| Crystal | Symmetry | Functional | Absorption of a small sphere in water (400 to 700 nm) [μm²/μm³] | Absorption of a small sphere in water (700 to 1350 nm) [μm²/μm³] |
|---|---|---|---|---|
| BaIn5 | Cmmm | r²SCAN | 11 | 2.4 |
| YScAg2Ge2 | P3m1 | r²SCAN | 12 | 2.4 |
| RuCuP (ruthenium copper phosphide) | Pmn2_1, orthorhombic | r²SCAN | 16 | 6.1 |
| Sr4TlSb3O | I4/mcm, tetragonal | r2SCAN+rVV10 | 13 | 3.4 |
| Hf-Rh-Au compound Hf4RhAu | P4/mmm, tetragonal | r²SCAN | 13 | 5.5 |
| Heusler Ni2MnSn | Fm-3m, cubic | r²SCAN | 17 | 9.8 |
| Ca5Au2Ge (calcium gold germanide) | I4/mcm, tetragonal | r²SCAN | 30 | 9.1 |
| La8Bi4AsTe3 | R-3m, rhombohedral | r2SCAN+rVV10 | 10 | 7.0 |
| Gd2VZnAs2O2 | P-4m2, tetragonal | r²SCAN | 5.1 | 7.4 |
| V-Mn-Rh compound V5Mn4Rh | P4/mmm, tetragonal | r²SCAN | 12 | 5.2 |
| SrRh2H7 (strontium rhodium hydride) | Cmmm, orthorhombic | r²SCAN | 35 | 2.7 |
| LaScB12 | P4/mmm | r²SCAN | 11 | 21 |
| La2B3C2 | Cmmm | r²SCAN | 17 | 10 |
| ScMnCoP2 (scandium manganese cobalt phosphide) | I-4m2, tetragonal | r²SCAN | 14 | 7.1 |
| Ba-Ag-Au compound Ba4Ag5Au2 | P2/m, monoclinic | r²SCAN | 31 | 8.3 |
| LaNi2Ga3 | P6/mmm | r²SCAN | 20 | 6.8 |
| CaAc2InN (calcium actinium indium nitride) | P4/mmm, tetragonal | r2SCAN+rVV10 | 18 | 5.8 |
| Cr-Ga compound Cr3Ga | Pm-3n, cubic | r²SCAN | 11 | 4.7 |
| Ti-Mn-Al compound Ti4Mn5Al | P4/mmm, tetragonal | r²SCAN | 13 | 6.4 |
| Ca-La-Mg-Ag compound CaLaMgAg | P4mm, tetragonal | r²SCAN | 27 | 6.2 |
| Zr2NiPtCu2In2 | P-4m2, tetragonal | r²SCAN | 12 | 4.9 |
| Ir6In5B2 (iridium indium boride) | P-62m, hexagonal | r²SCAN | 16 | 8.0 |
| Nb-Pt-Ag compound NbPt6Ag | P4/mmm, tetragonal | r²SCAN | 8.3 | 2.9 |
| Ti2IrPtCu2In2 | P-4m2, tetragonal | r²SCAN | 12 | 3.1 |